Relaxed structures from a DFT study of Mn substituting for Si at the coincidence interface of Si-terminated CoSi2(111) with Si-terminated 3C-SiC(111)

They can include metastable forms and reference structures, such as a clean host or a free molecule. Learned potentials proposed many of the starting structures, and made any amorphous part.

A slab (C52Co36MnSi123, net moment 3.6 μB), relaxed in r2SCAN with the first 53 atoms held:
212
Lattice="11.2757 0 0 -5.6379 9.765 0 0 0 33.52" pbc="T T F"
Si 0.004 0 13.895
Si 6.061 1.487 14.012
Si 0.769 2.977 14.017
Si 3.901 3.776 14.012
Si 6.963 4.503 14.012
Si -1.332 5.278 14.03
Si 1.738 5.97 14.03
Si -3.438 7.615 14.017
Si -0.395 8.283 14.03
Si 2.681 8.939 14.017
Si 2.999 0.852 14.07
Si 9.044 2.168 14.07
Si 4.882 6.745 14.07
C 9.593 0.386 14.632
C 1.181 1.268 14.632
C -0.994 3.494 14.591
C 2.13 4.197 14.561
C -3.062 5.826 14.561
C 3.115 7.154 14.591
C 6.151 8.112 14.632
C -2.11 8.883 14.591
C 0.944 9.508 14.561
C 4.352 2.074 14.696
C 7.309 2.729 14.696
C 5.264 4.963 14.696
C 0.004 6.51 14.671
Si 5.642 3.255 16.244
Si 0.004 0 16.348
Si -1.45 3.329 16.417
Si 2.08 3.745 16.365
Si -3.429 6.095 16.365
Si 3.485 6.842 16.417
Si -2.024 9.36 16.417
Si 1.361 9.69 16.365
Si 0.004 6.51 16.596
Co 0.56 2.131 16.913
Co 3.724 2.077 16.869
Co 7.621 2.183 16.869
Co 5.58 5.505 16.869
Co -4.067 8.218 16.913
Co 3.518 9.182 16.913
Co -1.726 5.23 17.536
Co 1.977 5.653 17.536
Co -0.24 8.648 17.536
Si 2.005 0.775 17.835
Si 9.608 1.346 17.835
Si 5.312 7.645 17.835
Si 5.624 1.184 17.851
Si 0.259 4.25 17.872
Si 3.857 4.306 17.851
Si 7.444 4.276 17.851
Si -2.081 7.419 17.872
Si 1.834 7.861 17.872
Si 0 -0.001 6.504
Si 3.037 0.752 6.504
Si 6.075 1.502 6.512
Si 9.109 2.252 6.503
Si 0.878 3.01 6.503
Si 3.914 3.759 6.513
Si 6.946 4.51 6.514
Si -1.297 5.26 6.499
Si 1.74 6.007 6.501
Si 4.777 6.759 6.506
Si -3.461 7.508 6.505
Si -0.428 8.264 6.5
Si 2.599 9.009 6.505
C 9.538 0.496 7.092
C 1.301 1.254 7.091
C 4.338 2.002 7.103
C 7.377 2.755 7.103
C -0.861 3.506 7.087
C 2.179 4.26 7.102
C 5.214 5.01 7.108
C -3.026 5.757 7.105
C 0.007 6.51 7.09
C 3.041 7.258 7.092
C 6.081 8.011 7.093
C -2.161 8.764 7.091
C 0.868 9.514 7.103
Si 9.539 0.494 8.994
Si 1.301 1.259 8.994
Si 4.335 2.005 9.007
Si 7.377 2.75 9.007
Si -0.864 3.507 8.991
Si 2.174 4.265 9.006
Si 5.214 5.011 9.01
Si -3.023 5.756 9.007
Si 0.005 6.51 8.994
Si 3.04 7.258 8.994
Si 6.085 8.012 8.995
Si -2.161 8.765 8.994
Si 0.865 9.511 9.006
C 4.766 0.251 9.623
C 7.804 0.992 9.617
C -0.443 1.755 9.595
C 2.599 2.514 9.616
C 5.641 3.255 9.615
C 8.683 3.998 9.622
C 0.434 4.761 9.608
C 3.479 5.516 9.624
C 6.523 6.261 9.618
C -1.725 7.014 9.61
C 1.305 7.757 9.61
C 4.345 8.502 9.597
C -3.891 9.274 9.597
Si 4.756 0.255 11.525
Si 7.801 0.972 11.515
Si -0.453 1.754 11.487
Si 2.584 2.526 11.515
Si 5.642 3.255 11.508
Si 8.683 3.988 11.525
Si 0.426 4.761 11.507
Si 3.487 5.523 11.525
Si 6.54 6.268 11.516
Si -1.722 7.02 11.508
Si 1.308 7.75 11.508
Si 4.352 8.493 11.488
Si -3.887 9.284 11.487
C 0.004 0 12.04
C 3.018 0.794 12.146
C 6.059 1.5 12.123
C 9.085 2.214 12.146
C 0.829 3.007 12.113
C 3.913 3.772 12.123
C 6.954 4.494 12.123
C -1.302 5.266 12.13
C 1.734 6.001 12.131
C 4.822 6.758 12.146
C -3.442 7.547 12.114
C -0.42 8.264 12.131
C 2.625 8.977 12.113
Si 0.172 2.149 19.321
Si 3.766 2.144 19.298
Si 7.556 2.191 19.307
Si 5.625 5.447 19.298
Si -3.853 8.562 19.307
Si 3.721 8.825 19.321
Si 1.9 5.369 19.682
Si -1.904 5.469 19.68
Si 0.098 8.725 19.677
Co 1.96 0.967 20.094
Co 5.687 1.149 20.146
Co 9.485 1.199 20.069
Co 3.803 4.28 20.134
Co 7.473 4.367 20.137
Co 5.528 7.6 20.098
Co -1.86 7.676 20.108
Co -0.016 4.314 20.169
Co 1.956 7.581 20.172
Si 0.012 0.006 20.904
Si 7.614 0.075 20.926
Si 1.922 3.168 20.946
Si 7.447 6.547 20.943
Si 3.824 0.06 21.008
Si 5.656 3.269 20.99
Si 9.358 3.273 20.976
Si 3.792 6.443 21.006
Si 0.03 6.515 21.005
Si -1.871 7.613 22.347
Si 1.918 1.072 22.446
Si 9.441 1.108 22.417
Si 5.624 7.593 22.449
Si 5.664 1.118 22.487
Si 0.033 4.328 22.492
Si 3.788 4.325 22.476
Si 7.511 4.345 22.478
Si 1.931 7.584 22.495
Co 0.004 0.014 23.2
Co 7.581 0.021 23.199
Co -1.868 3.243 23.238
Co 1.907 3.24 23.235
Co 5.656 3.264 23.285
Co -0.026 6.54 23.281
Co 3.782 6.485 23.28
Co -3.702 6.552 23.25
Co -1.841 9.719 23.303
Si -3.836 8.743 23.949
Si 0.015 2.168 24.021
Si 7.548 2.17 24.035
Si -1.866 5.322 23.962
Si 0.144 8.742 23.954
Si 3.789 8.678 24.022
Si 3.781 2.167 24.07
Si 1.894 5.415 24.071
Si 5.666 5.433 24.073
Mn -1.849 7.606 24.843
Si -5.599 9.761 25.534
Si 1.897 9.762 25.537
Si 3.786 0.12 25.638
Si -1.855 3.279 25.552
Si 1.914 3.262 25.556
Si 5.652 3.267 25.591
Si 0.129 6.452 25.617
Si 3.783 6.494 25.579
Si 7.441 6.458 25.599
Co -1.858 5.487 26.237
Co -3.693 8.657 26.223
Co -0.011 8.657 26.227
Co 0.013 2.164 26.297
Co 7.555 2.163 26.311
Co 3.786 8.699 26.297
Co 3.781 2.203 26.393
Co 1.921 5.408 26.403
Co 5.655 5.422 26.402
Si 9.426 1.085 26.948
Si 1.855 1.094 26.955
Si 5.713 1.091 26.962
Si 0.006 4.293 26.965
Si 7.567 4.298 26.965
Si 1.941 7.632 26.96
Si 5.633 7.641 26.952
Si 3.788 4.349 27.092

A slab (C52Co36MnSi123, net moment 2.9 μB), relaxed in r2SCAN with the first 53 atoms held:
212
Lattice="11.2757 0 0 -5.6379 9.765 0 0 0 33.52" pbc="T T F"
Si 0.004 0 13.895
Si 6.061 1.487 14.012
Si 0.769 2.977 14.017
Si 3.901 3.776 14.012
Si 6.963 4.503 14.012
Si -1.332 5.278 14.03
Si 1.738 5.97 14.03
Si -3.438 7.615 14.017
Si -0.395 8.283 14.03
Si 2.681 8.939 14.017
Si 2.999 0.852 14.07
Si 9.044 2.168 14.07
Si 4.882 6.745 14.07
C 9.593 0.386 14.632
C 1.181 1.268 14.632
C -0.994 3.494 14.591
C 2.13 4.197 14.561
C -3.062 5.826 14.561
C 3.115 7.154 14.591
C 6.151 8.112 14.632
C -2.11 8.883 14.591
C 0.944 9.508 14.561
C 4.352 2.074 14.696
C 7.309 2.729 14.696
C 5.264 4.963 14.696
C 0.004 6.51 14.671
Si 5.642 3.255 16.244
Si 0.004 0 16.348
Si -1.45 3.329 16.417
Si 2.08 3.745 16.365
Si -3.429 6.095 16.365
Si 3.485 6.842 16.417
Si -2.024 9.36 16.417
Si 1.361 9.69 16.365
Si 0.004 6.51 16.596
Co 0.56 2.131 16.913
Co 3.724 2.077 16.869
Co 7.621 2.183 16.869
Co 5.58 5.505 16.869
Co -4.067 8.218 16.913
Co 3.518 9.182 16.913
Co -1.726 5.23 17.536
Co 1.977 5.653 17.536
Co -0.24 8.648 17.536
Si 2.005 0.775 17.835
Si 9.608 1.346 17.835
Si 5.312 7.645 17.835
Si 5.624 1.184 17.851
Si 0.259 4.25 17.872
Si 3.857 4.306 17.851
Si 7.444 4.276 17.851
Si -2.081 7.419 17.872
Si 1.834 7.861 17.872
Si -0.001 -0.001 6.504
Si 3.037 0.752 6.504
Si 6.074 1.502 6.512
Si 9.109 2.252 6.503
Si 0.878 3.01 6.504
Si 3.914 3.759 6.513
Si 6.946 4.509 6.514
Si -1.298 5.26 6.5
Si 1.74 6.007 6.501
Si 4.776 6.758 6.506
Si -3.462 7.508 6.505
Si -0.429 8.264 6.5
Si 2.599 9.009 6.505
C 9.538 0.496 7.092
C 1.3 1.254 7.092
C 4.338 2.002 7.103
C 7.377 2.755 7.103
C -0.861 3.506 7.087
C 2.179 4.26 7.102
C 5.213 5.01 7.108
C -3.026 5.757 7.105
C 0.006 6.51 7.09
C 3.041 7.257 7.093
C 6.081 8.011 7.093
C -2.161 8.764 7.091
C 0.868 9.514 7.103
Si 9.538 0.494 8.994
Si 1.3 1.259 8.994
Si 4.335 2.005 9.007
Si 7.377 2.75 9.007
Si -0.864 3.506 8.991
Si 2.174 4.265 9.006
Si 5.214 5.011 9.01
Si -3.023 5.756 9.007
Si 0.005 6.51 8.994
Si 3.04 7.258 8.995
Si 6.084 8.012 8.995
Si -2.161 8.765 8.994
Si 0.865 9.511 9.006
C 4.766 0.251 9.623
C 7.803 0.992 9.617
C -0.443 1.754 9.595
C 2.599 2.514 9.617
C 5.641 3.255 9.615
C 8.682 3.998 9.622
C 0.434 4.76 9.608
C 3.479 5.516 9.624
C 6.522 6.261 9.618
C -1.725 7.013 9.61
C 1.305 7.757 9.61
C 4.345 8.502 9.597
C -3.891 9.274 9.597
Si 4.756 0.255 11.525
Si 7.801 0.972 11.515
Si -0.453 1.754 11.487
Si 2.584 2.526 11.515
Si 5.642 3.255 11.508
Si 8.683 3.988 11.525
Si 0.425 4.761 11.507
Si 3.486 5.523 11.526
Si 6.54 6.268 11.516
Si -1.722 7.02 11.508
Si 1.308 7.75 11.508
Si 4.352 8.493 11.488
Si -3.887 9.284 11.487
C 0.004 0 12.04
C 3.018 0.794 12.146
C 6.059 1.5 12.123
C 9.085 2.214 12.146
C 0.829 3.007 12.113
C 3.913 3.772 12.123
C 6.954 4.494 12.123
C -1.302 5.266 12.13
C 1.734 6.001 12.131
C 4.822 6.758 12.146
C -3.442 7.547 12.114
C -0.421 8.263 12.131
C 2.625 8.977 12.113
Si 0.166 2.14 19.315
Si 3.76 2.134 19.304
Si 7.553 2.181 19.303
Si 5.618 5.444 19.302
Si -3.859 8.555 19.313
Si 3.71 8.832 19.309
Si 1.876 5.357 19.681
Si -1.922 5.467 19.687
Si 0.067 8.698 19.683
Co 1.947 0.957 20.086
Co 5.687 1.131 20.126
Co 9.48 1.197 20.083
Co 3.789 4.275 20.129
Co 7.461 4.351 20.128
Co 1.949 7.575 20.149
Co 5.501 7.604 20.083
Co -0.042 4.298 20.154
Co -1.891 7.653 20.154
Si 7.599 0.059 20.937
Si 1.903 3.157 20.939
Si 7.422 6.545 20.93
Si -5.631 9.763 20.915
Si 3.817 0.042 21.001
Si 5.646 3.25 20.974
Si 9.34 3.269 20.99
Si 3.776 6.437 20.998
Si 0.014 6.511 21
Si 1.9 1.052 22.444
Si 9.429 1.099 22.443
Si 5.622 7.598 22.443
Si 5.664 1.09 22.476
Si 0.014 4.321 22.492
Si 3.777 4.319 22.478
Si 7.507 4.337 22.48
Si -1.873 7.61 22.492
Si 1.906 7.589 22.486
Co 1.892 3.227 23.214
Co 7.505 6.526 23.214
Co -5.628 9.757 23.215
Co 1.916 9.761 23.211
Co 3.789 0.008 23.26
Co 5.646 3.245 23.257
Co 9.397 3.249 23.259
Co 0.021 6.51 23.253
Co 3.769 6.49 23.255
Si 0.01 2.153 24.023
Si 7.529 2.151 24.035
Mn -1.877 5.427 24.045
Si 1.895 5.407 24.045
Si 5.641 5.424 24.037
Si -3.747 8.692 24.026
Si 0.035 8.685 24.047
Si 3.777 8.667 24.036
Si 3.768 2.165 24.057
Si 1.895 3.245 25.527
Si -3.759 6.517 25.543
Si -5.624 9.76 25.533
Si 1.9 9.759 25.531
Si -1.866 3.241 25.568
Si 5.648 3.249 25.561
Si 0.03 6.513 25.561
Si 3.77 6.504 25.553
Si -1.859 9.763 25.551
Co 0.019 2.165 26.311
Co 7.526 2.162 26.321
Co -1.87 5.429 26.326
Co 1.894 5.406 26.335
Co 5.657 5.418 26.323
Co -3.743 8.678 26.313
Co 0.024 8.681 26.337
Co 3.777 8.677 26.324
Co 3.77 2.17 26.351
Si 1.89 1.076 26.982
Si 5.654 1.078 26.998
Si 9.413 1.08 26.97
Si 0.013 4.332 26.987
Si 3.777 4.342 26.998
Si 7.532 4.333 26.985
Si -1.861 7.603 26.987
Si 1.902 7.584 26.991
Si 5.653 7.591 26.972

A slab (C52Co36MnSi123, net moment 3.5 μB), relaxed in r2SCAN with the first 53 atoms held:
212
Lattice="11.2757 0 0 -5.6379 9.765 0 0 0 33.52" pbc="T T F"
Si 0.004 0 13.895
Si 6.061 1.487 14.012
Si 0.769 2.977 14.017
Si 3.901 3.776 14.012
Si 6.963 4.503 14.012
Si -1.332 5.278 14.03
Si 1.738 5.97 14.03
Si -3.438 7.615 14.017
Si -0.395 8.283 14.03
Si 2.681 8.939 14.017
Si 2.999 0.852 14.07
Si 9.044 2.168 14.07
Si 4.882 6.745 14.07
C 9.593 0.386 14.632
C 1.181 1.268 14.632
C -0.994 3.494 14.591
C 2.13 4.197 14.561
C -3.062 5.826 14.561
C 3.115 7.154 14.591
C 6.151 8.112 14.632
C -2.11 8.883 14.591
C 0.944 9.508 14.561
C 4.352 2.074 14.696
C 7.309 2.729 14.696
C 5.264 4.963 14.696
C 0.004 6.51 14.671
Si 5.642 3.255 16.244
Si 0.004 0 16.348
Si -1.45 3.329 16.417
Si 2.08 3.745 16.365
Si -3.429 6.095 16.365
Si 3.485 6.842 16.417
Si -2.024 9.36 16.417
Si 1.361 9.69 16.365
Si 0.004 6.51 16.596
Co 0.56 2.131 16.913
Co 3.724 2.077 16.869
Co 7.621 2.183 16.869
Co 5.58 5.505 16.869
Co -4.067 8.218 16.913
Co 3.518 9.182 16.913
Co -1.726 5.23 17.536
Co 1.977 5.653 17.536
Co -0.24 8.648 17.536
Si 2.005 0.775 17.835
Si 9.608 1.346 17.835
Si 5.312 7.645 17.835
Si 5.624 1.184 17.851
Si 0.259 4.25 17.872
Si 3.857 4.306 17.851
Si 7.444 4.276 17.851
Si -2.081 7.419 17.872
Si 1.834 7.861 17.872
Si -0.001 -0.001 6.504
Si 3.037 0.752 6.504
Si 6.074 1.502 6.512
Si 9.109 2.252 6.503
Si 0.878 3.01 6.504
Si 3.914 3.759 6.513
Si 6.946 4.509 6.514
Si -1.298 5.26 6.5
Si 1.74 6.007 6.501
Si 4.776 6.759 6.506
Si -3.462 7.508 6.505
Si -0.429 8.264 6.5
Si 2.599 9.009 6.505
C 9.538 0.496 7.092
C 1.3 1.254 7.091
C 4.338 2.002 7.103
C 7.377 2.755 7.103
C -0.861 3.506 7.087
C 2.179 4.26 7.102
C 5.213 5.01 7.108
C -3.026 5.757 7.104
C 0.006 6.51 7.09
C 3.041 7.257 7.092
C 6.081 8.011 7.093
C -2.161 8.764 7.091
C 0.868 9.514 7.103
Si 9.538 0.494 8.994
Si 1.3 1.259 8.994
Si 4.335 2.005 9.007
Si 7.377 2.75 9.007
Si -0.864 3.506 8.991
Si 2.173 4.265 9.006
Si 5.214 5.011 9.01
Si -3.023 5.756 9.007
Si 0.005 6.51 8.994
Si 3.04 7.258 8.994
Si 6.084 8.012 8.995
Si -2.161 8.765 8.994
Si 0.865 9.511 9.006
C 4.766 0.251 9.623
C 7.803 0.992 9.617
C -0.443 1.754 9.595
C 2.599 2.514 9.616
C 5.641 3.255 9.615
C 8.682 3.998 9.622
C 0.434 4.76 9.608
C 3.479 5.516 9.624
C 6.522 6.261 9.618
C -1.725 7.013 9.61
C 1.305 7.757 9.61
C 4.345 8.502 9.597
C -3.891 9.274 9.596
Si 4.756 0.255 11.525
Si 7.801 0.972 11.515
Si -0.453 1.753 11.487
Si 2.584 2.526 11.515
Si 5.642 3.255 11.507
Si 8.683 3.988 11.525
Si 0.425 4.761 11.507
Si 3.486 5.523 11.525
Si 6.54 6.268 11.516
Si -1.722 7.02 11.508
Si 1.308 7.75 11.508
Si 4.352 8.493 11.488
Si -3.887 9.284 11.487
C 0.004 0 12.04
C 3.018 0.794 12.146
C 6.059 1.5 12.123
C 9.085 2.214 12.145
C 0.829 3.007 12.113
C 3.913 3.772 12.123
C 6.954 4.494 12.123
C -1.302 5.266 12.13
C 1.734 6.001 12.13
C 4.822 6.758 12.146
C -3.442 7.547 12.114
C -0.421 8.264 12.131
C 2.625 8.977 12.113
Si 0.165 2.137 19.313
Si 3.754 2.135 19.303
Si 7.554 2.18 19.304
Si 5.615 5.449 19.303
Si -3.865 8.556 19.313
Si 3.708 8.835 19.314
Si 1.869 5.362 19.684
Si -1.927 5.464 19.684
Si 0.058 8.702 19.684
Co 1.942 0.958 20.087
Co 5.682 1.135 20.127
Co 9.48 1.199 20.087
Co 3.783 4.28 20.126
Co 7.454 4.349 20.128
Co 5.501 7.607 20.087
Co -0.042 4.293 20.153
Co 1.94 7.579 20.151
Co -1.896 7.654 20.154
Si 0.004 0 20.943
Si 7.595 0.062 20.938
Si 1.898 3.158 20.937
Si 7.427 6.543 20.938
Si 3.811 0.042 21
Si 5.639 3.254 20.965
Si 9.336 3.277 21
Si 3.771 6.447 20.999
Si 0.001 6.509 21.006
Si 1.892 1.054 22.441
Si 9.422 1.105 22.441
Si 5.611 7.601 22.442
Si 5.654 1.092 22.474
Si -0.004 4.327 22.49
Si 3.764 4.324 22.474
Si 7.507 4.344 22.475
Si -1.882 7.606 22.49
Si 1.895 7.593 22.489
Co 7.541 0.004 23.216
Co 1.878 3.234 23.216
Co 5.641 3.253 23.25
Co 7.505 6.523 23.216
Co -5.634 9.764 23.247
Co 3.782 0.004 23.262
Co 9.385 3.267 23.262
Co 0.003 6.509 23.253
Co 3.757 6.489 23.261
Si -0.006 2.164 24.041
Si 3.757 2.166 24.04
Si 7.526 2.165 24.04
Si 5.641 5.43 24.04
Si -3.754 8.689 24.042
Si 3.771 8.673 24.042
Si -1.882 5.441 24.055
Si 1.869 5.411 24.054
Si 0.02 8.675 24.055
Si 1.885 3.263 25.531
Si -3.748 6.502 25.531
Si 0.004 6.508 25.545
Si 1.874 9.761 25.532
Si -1.881 3.276 25.555
Si 5.641 3.253 25.554
Si 3.745 6.492 25.555
Mn -5.636 9.764 25.643
Si -1.854 9.757 25.555
Co 0.005 2.202 26.322
Co 3.77 2.177 26.325
Co 7.509 2.171 26.324
Co 5.644 5.412 26.324
Co -3.728 8.661 26.322
Co 3.733 8.663 26.323
Co -1.884 5.436 26.352
Co 1.876 5.41 26.352
Co 0.017 8.679 26.353
Si 1.913 1.098 26.932
Si 9.372 1.103 26.934
Si 5.639 7.56 26.933
Si 5.641 1.078 26.988
Si 3.758 4.342 26.989
Si 7.526 4.341 26.987
Si -0.011 4.36 27.007
Si -1.853 7.595 27.006
Si 1.871 7.573 27.008

A slab (C52Co36MnSi123, net moment 15.4 μB), relaxed in r2SCAN with the first 53 atoms held:
212
Lattice="11.2757 0 0 -5.6379 9.765 0 0 0 33.52" pbc="T T F"
Si 0.004 0 13.895
Si 6.061 1.487 14.012
Si 0.769 2.977 14.017
Si 3.901 3.776 14.012
Si 6.963 4.503 14.012
Si -1.332 5.278 14.03
Si 1.738 5.97 14.03
Si -3.438 7.615 14.017
Si -0.395 8.283 14.03
Si 2.681 8.939 14.017
Si 2.999 0.852 14.07
Si 9.044 2.168 14.07
Si 4.882 6.745 14.07
C 9.593 0.386 14.632
C 1.181 1.268 14.632
C -0.994 3.494 14.591
C 2.13 4.197 14.561
C -3.062 5.826 14.561
C 3.115 7.154 14.591
C 6.151 8.112 14.632
C -2.11 8.883 14.591
C 0.944 9.508 14.561
C 4.352 2.074 14.696
C 7.309 2.729 14.696
C 5.264 4.963 14.696
C 0.004 6.51 14.671
Si 5.642 3.255 16.244
Si 0.004 0 16.348
Si -1.45 3.329 16.417
Si 2.08 3.745 16.365
Si -3.429 6.095 16.365
Si 3.485 6.842 16.417
Si -2.024 9.36 16.417
Si 1.361 9.69 16.365
Si 0.004 6.51 16.596
Co 0.56 2.131 16.913
Co 3.724 2.077 16.869
Co 7.621 2.183 16.869
Co 5.58 5.505 16.869
Co -4.067 8.218 16.913
Co 3.518 9.182 16.913
Co -1.726 5.23 17.536
Co 1.977 5.653 17.536
Co -0.24 8.648 17.536
Si 2.005 0.775 17.835
Si 9.608 1.346 17.835
Si 5.312 7.645 17.835
Si 5.624 1.184 17.851
Si 0.259 4.25 17.872
Si 3.857 4.306 17.851
Si 7.444 4.276 17.851
Si -2.081 7.419 17.872
Si 1.834 7.861 17.872
Si 0.004 0 6.501
Si 3.041 0.754 6.501
Si 6.074 1.503 6.508
Si 9.109 2.253 6.5
Si 0.873 3.01 6.5
Si 3.909 3.757 6.509
Si 6.944 4.505 6.509
Si -1.298 5.259 6.495
Si 1.739 6.008 6.495
Si 4.776 6.759 6.501
Si -3.462 7.508 6.5
Si -0.428 8.263 6.495
Si 2.601 9.013 6.5
C 9.542 0.498 7.092
C 1.304 1.256 7.092
C 4.339 2.004 7.105
C 7.377 2.753 7.105
C -0.864 3.507 7.09
C 2.174 4.26 7.101
C 5.21 5.009 7.105
C -3.029 5.756 7.101
C 0.004 6.51 7.09
C 3.039 7.26 7.09
C 6.079 8.012 7.092
C -2.162 8.764 7.09
C 0.868 9.514 7.101
Si 9.54 0.495 8.995
Si 1.302 1.26 8.995
Si 4.336 2.006 9.008
Si 7.377 2.749 9.008
Si -0.865 3.507 8.993
Si 2.172 4.265 9.006
Si 5.213 5.011 9.008
Si -3.024 5.756 9.006
Si 0.004 6.51 8.994
Si 3.039 7.259 8.993
Si 6.084 8.012 8.995
Si -2.162 8.765 8.993
Si 0.865 9.51 9.006
C 4.766 0.251 9.622
C 7.804 0.991 9.616
C -0.441 1.755 9.595
C 2.6 2.515 9.616
C 5.642 3.255 9.615
C 8.682 3.999 9.622
C 0.433 4.761 9.608
C 3.478 5.516 9.622
C 6.522 6.26 9.616
C -1.726 7.013 9.608
C 1.304 7.757 9.608
C 4.345 8.502 9.595
C -3.891 9.274 9.595
Si 4.756 0.255 11.525
Si 7.802 0.972 11.515
Si -0.453 1.754 11.487
Si 2.584 2.527 11.515
Si 5.642 3.255 11.508
Si 8.683 3.988 11.525
Si 0.426 4.761 11.507
Si 3.487 5.523 11.525
Si 6.54 6.268 11.515
Si -1.722 7.02 11.507
Si 1.308 7.75 11.507
Si 4.352 8.493 11.487
Si -3.887 9.284 11.487
C 0.004 0 12.039
C 3.018 0.794 12.144
C 6.059 1.5 12.122
C 9.085 2.214 12.145
C 0.83 3.008 12.112
C 3.913 3.772 12.122
C 6.954 4.494 12.122
C -1.302 5.266 12.13
C 1.734 6.001 12.13
C 4.822 6.758 12.145
C -3.442 7.547 12.113
C -0.42 8.263 12.13
C 2.625 8.977 12.112
Si 0.173 2.15 19.322
Si 3.767 2.145 19.299
Si 7.557 2.191 19.306
Si 5.626 5.447 19.298
Si -3.852 8.563 19.308
Si 3.721 8.826 19.32
Si 1.903 5.369 19.682
Si -1.901 5.47 19.681
Si 0.1 8.726 19.677
Co 1.961 0.967 20.094
Co 5.688 1.149 20.147
Co 9.486 1.2 20.069
Co 3.805 4.28 20.134
Co 7.475 4.368 20.136
Co 5.529 7.601 20.098
Co -1.859 7.677 20.107
Co -0.014 4.315 20.169
Co 1.957 7.581 20.172
Si 0.012 0.007 20.904
Si 7.615 0.076 20.926
Si 1.924 3.169 20.946
Si 7.448 6.548 20.943
Si 3.825 0.061 21.008
Si 5.658 3.27 20.991
Si 9.36 3.273 20.976
Si 3.793 6.443 21.006
Si 0.032 6.516 21.004
Si -1.87 7.614 22.347
Si 1.919 1.073 22.446
Si 9.442 1.109 22.417
Si 5.625 7.594 22.449
Si 5.665 1.119 22.487
Si 0.034 4.329 22.492
Si 3.789 4.326 22.477
Si 7.512 4.346 22.478
Si 1.932 7.585 22.495
Co 0.005 0.015 23.2
Co 7.582 0.021 23.199
Co -1.867 3.244 23.238
Co 1.907 3.241 23.235
Co 5.657 3.265 23.285
Co -0.025 6.541 23.281
Co 3.783 6.486 23.28
Co -3.701 6.553 23.25
Co -1.84 9.719 23.303
Si -3.836 8.745 23.949
Si 0.016 2.169 24.022
Si 7.549 2.171 24.036
Si -1.865 5.323 23.961
Si 0.144 8.742 23.953
Si 3.79 8.679 24.022
Si 3.782 2.168 24.07
Si 1.895 5.415 24.07
Si 5.667 5.434 24.073
Mn -1.848 7.607 24.843
Si -5.598 9.762 25.534
Si 1.897 9.763 25.537
Si 3.785 0.121 25.638
Si -1.855 3.28 25.553
Si 1.914 3.262 25.556
Si 5.653 3.268 25.591
Si 0.13 6.453 25.617
Si 3.783 6.495 25.579
Si 7.442 6.459 25.599
Co -1.857 5.489 26.237
Co -3.693 8.657 26.224
Co -0.011 8.658 26.227
Co 0.014 2.165 26.298
Co 7.555 2.164 26.312
Co 3.786 8.699 26.297
Co 3.781 2.204 26.393
Co 1.922 5.409 26.402
Co 5.655 5.422 26.402
Si 9.427 1.086 26.949
Si 1.855 1.095 26.956
Si 5.713 1.091 26.962
Si 0.006 4.295 26.965
Si 7.567 4.299 26.965
Si 1.941 7.633 26.959
Si 5.633 7.642 26.952
Si 3.789 4.351 27.091
